formula; symmetry; system; functional; result
WRu5Al4; P4/mmm; neutral Ru-on-W antisite, 40-atom cell; r2SCAN+SOC; DOS within ~0.4 eV of E_F 0.657 states/eV per atom
tetragonal AlMg₂NaS₄; I4̄2m, #121; In(Al), 1 out of 8; MACE-MPA-0+D3(BJ) (machine-learned potential); substitution energy E_sub 1.56 eV
tetragonal Pt₂Rh₄Sc₂B; I4/mmm, #139; neutral V(Pt), 36-atom simulation cell, with respect to the elemental phases; DFT (PBEsol); formation energy 2.80 eV
orthorhombic BiIn₆Ti₁₅As₂; Fmmm, #69; -; DFT (PBEsol); "DOS within ~0.4 eV of E_F 0.863 states/eV per atom; Hill-averaged shear modulus G_H 57.40 GPa; polycrystalline Young's modulus (Hill) 148.3 GPa; frequency of the highest optical mode at Γ in the computed cell 284.3 cm⁻¹; mixing energy relative to Ti₅In₂Bi and Ti₅In₂As in the I4/mmm structure 8.384 meV/atom; Hill-averaged Poisson ratio 0.292"